Simulation summary

| Formula | Space group | Functional | Heat of formation [eV per atom] |
|---|---|---|---|
| orthorhombic BaTiP₂ | Cmcm, no. 63 | SCAN+rVV10 | -1.18 |
| orthorhombic Au₄AgIn | Cmmm, no. 65 | PBEsol | -0.09 |
| orthorhombic ordered GeS₀.₆Te₀.₄ | Immm, no. 71 | PET-MAD-S 1.6 (machine-learned potential) | -0.06 |
| orthorhombic TaRu₂Al₆ | Fmmm, no. 69 | PET-OMat-S (machine-learned potential) | -0.39 |
| trigonal WSn₄C₅ | P3m1, no. 156 | PET-OMat-S (machine-learned potential) | 0.81 |
| YZnSb | P63/mmc | r²SCAN+SOC | -0.65 |
| cubic KAt | Fm-3m, no. 225 | r²SCAN | -1.73 |
| monoclinic CrZn₆Ga₆ | C2/m, no. 12 | MACE-MPA-0 (machine-learned potential) | 0.01 |